Simulation summary

compound & system & functional & remark & result \\
\hline
reaction Ni(iPr-amd)2* → Ni(CH3CH(CH3)NC(CH2)NCH(CH3)CH3)(iPr-amd)* + H* on Ni/Si-terminated NiSi(111) precovered with 0.6 iPr-amd per nm² & 1.54 nm² cell, iPr-amd: N,N'-diisopropylacetamidinate & harmonic transition-state theory on rev-vdW-DF2 & this method missed its lab check on clean surfaces' barriers; the surface itself rearranges; may be too fast, as any rise to the separated fragments isn't counted & log10 of the forward rate constant in s⁻¹ at 200 °C -2.4; log10 of the forward rate constant in s⁻¹ at 300 °C 0.3; log10 of the forward rate constant in s⁻¹ at 400 °C 2.3 \\
amorphous SiBCN containing 8 atomic percent hydrogen (modeled as Si28B24N54C8H10) & reaction Si-C + CH3OH → Si-OCH3 + H-C of one molecule with one Si-C bond, attack at the Si of one SiN2C2 unit, 1.9 Å bond taken as typical, leaving C attached to 2 B and 2 Si at 95°, 115° and 130° to this bond & rev-vdW-DF2 on r2SCAN+rVV10 geometries & barely checked against measurements; the glass is a bond-switching model; other bonds change too; this glass's gap and easiest reactions may be those of defects; probably about 0.2 eV too low, to judge by coupled cluster on molecules; includes the molecule's move from another atom, where it may react more easily; the attacked bond doesn't fully break & Ea (from the molecule's lowest state next to the bond) 2.46 eV \\
Mn at the coincidence interface of Ru(0001) with N-terminated wurtzite AlN(000-1) & substituting on the most compressed Ru site, one solute atom per 0.76 nm², matched at 4:3 surface cells, rotated by 30°, AlN strained by 0.5% and 0.5% & DFT (r2SCAN) & not checked against measurements; an idealized interface, with no sites tried inside the AlN & dopant or impurity segregation energy, bulk Ru substitutional site as zero (negative if trapped) -0.05 eV \\
surface-hydroxylated bixbyite-structured In2O3(111) bearing 3.4 bridge-bonded OH per nm² & surface O atom (bonded to 3 In, and to Ga of the adsorbate; 0.4 Å below the adsorbate-free surface's top heavy atom) beside the adsorbed product of the step O-H* + GaMe3 → O-GaMe2* + CH4, adsorbed at a surface density of 0.56 × 10¹⁴ per cm² & r2SCAN ΔSCF on r2SCAN+rVV10 geometries & its lab check passed, but had no case like this; the product may have lower forms & BE(O 1s) relative to E_vac of the surface prior to adsorption (single-line experimental calibration) 534.19 eV; oxygen 1s core-electron binding energy shift (ΔCEBE) from the same level in the substrate 0.32 eV; O 1s core-level shift excluding final-state screening, relative to the same line of the substrate 0.13 eV; screening component of the substrate-referenced oxygen 1s binding-energy shift 0.19 eV \\